Computed values

| Crystal | Space group | System | Theory | Remark | Static dielectric constant ε0 |
|---|---|---|---|---|---|
| Rb2CaMgAs2 | P-4m2 | - | DFT-PBEsol | doubtful | 12 |
| BeMg2CdTe4 | Cm, monoclinic | - | DFT-PBEsol | - | 9 |
| Na4AuIBrCl | P2/m, monoclinic | +0.8% uniaxial strain along [001] | DFT-r2SCAN | - | 7 |
| Au2GeSSe2 | Cmc21, orthorhombic | - | DFT-PBEsol | doubtful | 9 |
| Ba2SbAsO7 | Imma, orthorhombic | - | DFT-PBEsol | doubtful | 21 |
| Li2AlIrO4 | P2/m, monoclinic | +2% biaxial strain in the (100) plane | DFT-PBEsol | - | 22 |
| Ca4AsP11 | P1 | +2% biaxial strain in the (100) plane, other dimensions held | DFT-r2SCAN | - | 19 |
| Ag2ScF5 | Immm, orthorhombic | at 1.5 GPa | DFT-r2SCAN | - | 9 |
| CaMgO2 | Pmmn, orthorhombic | - | DFT-r2SCAN | - | 27 |
| MgAl2Se3S | Cm | - | DFT-r2SCAN | - | 7 |
| SrCa3O4 | Pm-3m, cubic | +3% biaxial strain in the (001) plane, other dimensions held | DFT-PBEsol | - | 34 |
| Li3TaSSe3 | R3m, rhombohedral | - | DFT-PBEsol | - | 4 |